TiN(111), with a full layer of O in the places of the next N, and H on one O in three, reaction Ru(chd)(CO)3 → Ru(chd)(CO)2* + CO (Ru(chd)(CO)3 = tricarbonyl(1,3-cyclohexadiene)ruthenium), 0.93 nm² cell, gas at 10 Pa | transition-state theory on rev-vdW-DF2//r2SCAN+rVV10 (remark: this method missed its lab check on sticking probabilities) | Arrhenius E_a of the reaction from the adsorbed state at 250 °C 1.64 eV | log10 of the rate constant from the adsorbed state in s⁻¹ at 250 °C -1.2 | log10 of the back-reaction rate constant in s⁻¹ at 250 °C 8.6 | log10 γ (γ = reaction probability per collision) at 250 °C -13.3
clean (0001) facet of Ru, reaction RuO4 → RuO3* + O* at a full inhibitor layer of N,N-dimethylaniline (bound by PhNMe2 → C8H10N* + ½ H2; 1.9 per nm²), 1.57 nm² surface unit cell, gas-phase pressure of 10 Pa | transition-state theory on r2SCAN+rVV10 (remark: not checked against measurements; from a constrained structure, not a true saddle; other bonds change too; the inhibitors move aside, over an unknown barrier; with estimated vibrations) | Arrhenius E_a of the reaction from the adsorbed state at 250 °C 0.07 eV | log10 of the first-order pre-exponential factor for reaction of the adsorbed species in s⁻¹ at 250 °C 13.2 | log10 of the rate constant from the adsorbed state in s⁻¹ at 250 °C 12.5 | log10 of the back-reaction rate constant in s⁻¹ at 250 °C -1.2 | log10 γ (γ = reaction probability per collision) at 250 °C 0.0
model ruthenium native oxide, disordered RuO2 on Ru(0001), OH density 3.8 per nm², reaction O-[C3H9Si]* + MoCl5 → O-MoCl4* + [C3H9Si]Cl at a full inhibitor layer of (dimethylamino)trimethylsilane (bound by SiMe3(NMe2) + H* → SiC3H9* + C2H7N; 2.5 per nm²), 1.57 nm² surface unit cell, gas-phase pressure of 10 Pa | transition-state theory on rev-vdW-DF2//r2SCAN+rVV10 (remark: not checked against measurements; from a constrained structure, not a true saddle; its electronic state is in doubt; one patch of a glass that a learned potential made; other bonds change too; with estimated vibrations) | Arrhenius E_a of the reaction from the adsorbed state at 400 °C 2.08 eV | log10 of the rate constant from the adsorbed state in s⁻¹ at 400 °C -4.5 | log10 of the back-reaction rate constant in s⁻¹ at 400 °C -9.4 | log10 γ (γ = reaction probability per collision) at 400 °C -18.0
Cu2O(100) with 5.6 bridging OH/nm² (model of native copper oxide), reaction Ru(EtCp)2 → C14H17Ru* + H* (by C-H scission, and then H2O leaves to the gas; Ru(EtCp)2 = bis(ethylcyclopentadienyl)ruthenium) at a full inhibitor layer of (dimethylamino)trimethylsilane (bound by SiMe3(NMe2) + H* → SiC3H9* + C2H7N; 2.8 per nm²), 1.43 nm² surface unit cell, gas-phase pressure of 10 Pa | transition-state theory on r2SCAN+rVV10 (remark: not checked against measurements; a higher saddle may lie on the way; a surface atom is drawn up, over an unknown barrier; an unconfirmed saddle; with estimated vibrations) | Arrhenius E_a of the reaction from the adsorbed state at 250 °C 2.70 eV | log10 of the first-order pre-exponential factor for reaction of the adsorbed species in s⁻¹ at 250 °C 14.0 | log10 of the rate constant from the adsorbed state in s⁻¹ at 250 °C -12.0 | log10 of the back-reaction rate constant in s⁻¹ at 250 °C 9.1 | log10 γ (γ = reaction probability per collision) at 250 °C -30.3
amorphous SiO2 surface bearing 4.1 OH groups per nm², reaction O-H* + Ru(EtCp)(NC4H4) → O-Ru(EtCp)* + pyrrole (Ru(EtCp)(NC4H4) = (ethylcyclopentadienyl)(pyrrolyl)ruthenium) at a full inhibitor layer of acetic acid (bound by AcOH + OH* → C2H3O2* + H2O; 3.4 per nm²), less one molecule per cell,, 1.45 nm² surface unit cell, gas-phase pressure of 10 Pa | transition-state theory on ωB97M-V//r2SCAN+rVV10 (remark: not checked against measurements; one patch of a glass that a learned potential made; the slab has a lower form; with estimated vibrations) | Arrhenius E_a of the reaction from the adsorbed state at 250 °C 1.51 eV | log10 of the rate constant from the adsorbed state in s⁻¹ at 250 °C -2.5 | log10 of the back-reaction rate constant in s⁻¹ at 250 °C 9.2 | Arrhenius activation energy for product desorption into the gas phase at 250 °C 0.59 eV | log10(k_des/s⁻¹) of the gaseous product at 250 °C 12.0 | log10 γ (γ = reaction probability per collision) at 250 °C -11.4
clean (110) facet of Mo, reaction Hf(NMe2)4 → C8H23HfN4* + H* (by C-H scission; Hf(NMe2)4 = tetrakis(dimethylamido)hafnium) at a full inhibitor layer of butanethiol (bound by BuSH → C4H9S* + ½ H2; 5.9 per nm²), less one molecule per cell,, 1.54 nm² surface unit cell, gas-phase pressure of 10 Pa | transition-state theory on rev-vdW-DF2//r2SCAN+rVV10 (remark: not checked against measurements; a higher saddle may lie on the way; an unconfirmed saddle; with estimated vibrations) | Arrhenius E_a of the reaction from the adsorbed state at 250 °C 2.54 eV | log10 of the rate constant from the adsorbed state in s⁻¹ at 250 °C -15.3 | log10 γ (γ = reaction probability per collision) at 250 °C -30.6
amorphous Ta2O5 with 4.7 OH per nm², reaction C4H10O3P* + H2 → BuPO3H2 + H* at a full inhibitor layer of butylphosphonic acid (bound by BuPO3H2 + OH* → PC4H10O3* + H2O; 4.7 per nm²), 1.27 nm² cell, gas at 10 Pa | transition-state theory on HSE06-D3(BJ)//r2SCAN+rVV10 (remark: r2SCAN+rVV10 missed its lab check on layers' densities and losses; one patch of a glass that a learned potential made; the reference surface relaxed to a lower form; the slab has a lower form) | Arrhenius E_a of the reaction from the adsorbed state at 250 °C 0.86 eV | log10 of the rate constant from the adsorbed state in s⁻¹ at 250 °C 3.0 | log10 of the back-reaction rate constant in s⁻¹ at 250 °C 12.4 | Arrhenius activation energy for product desorption into the gas phase at 250 °C 1.91 eV | log10(k_des/s⁻¹) of the gaseous product at 250 °C 3.0 | log10 γ (γ = reaction probability per collision) at 250 °C -19.1
hydroxylated m-ZrO2(-111) with 4.5 bridging OH/nm², reaction [C4H10O3P]H* + Ru(EtCp)2 → [C4H10O3P]Ru(EtCp)* + EtCpH (Ru(EtCp)2 = bis(ethylcyclopentadienyl)ruthenium) at a full inhibitor layer of butylphosphonic acid (bound by BuPO3H2 + OH* → PC4H10O3* + H2O; 4.5 per nm²), 1.33 nm² surface unit cell, gas-phase pressure of 10 Pa | transition-state theory on optB88-vdW//r2SCAN+rVV10 (remark: not checked against measurements; the reference layer relaxed to a lower form; with estimated vibrations) | Arrhenius E_a of the reaction from the adsorbed state at 250 °C 3.00 eV | log10 of the rate constant from the adsorbed state in s⁻¹ at 250 °C -16.4 | log10 of the back-reaction rate constant in s⁻¹ at 250 °C 3.9 | Arrhenius activation energy for product desorption into the gas phase at 250 °C 1.26 eV | log10(k_des/s⁻¹) of the gaseous product at 250 °C 4.2 | log10 γ (γ = reaction probability per collision) at 250 °C -25.4